Simulation summary

PBEsol predicts that RuSb (Pnma) has a crystallographic density Dx of 10.20 g/cm^3, an energy above the convex hull of competing phases of 73 meV atom⁻¹ and a N(EF) of 1.10 per eV per atom.